Computed values

Formula; Case; Theory; Remark; Result
interstitial B at the coincidence interface of C54 TiSi2(001) with N-terminated wurtzite AlN(000-1); one solute in every 0.79 nm², 4:9 surface cells coincident, 0.1° twist, AlN lattice strained by 2.5% and 1.9%, axes ordered from a (shortest) to c (longest); GGA-PBEsol; "not checked against measurements; an idealized interface, with no sites tried inside the AlN"; segregation energy of the most favorable segregation site, with respect to an interstitial site in bulk TiSi₂ (negative for binding) -1.78 eV
C interstitial near the nitrided SiO₂/4H-SiC interface on the polar faces; 1.2 Å into the amorphous SiO2 from interface 1, the Si face, (0001), of 4H-SiC against nitrided SiO2, bonded to 1 C + 1 H at charge +2, bonded to 1 C + 1 H + 2 Si at charge -2, Fermi level at the VBM of 4H-SiC, against graphite; HSE; "one site in one model; the defect moves or rebonds away from this site; not checked against measurements"; "E_form(q = +1) -0.22 eV; E_form(q = 0) 0.66 eV; E_form(q = -1) 3.82 eV; E_form(q = -2) 6.91 eV"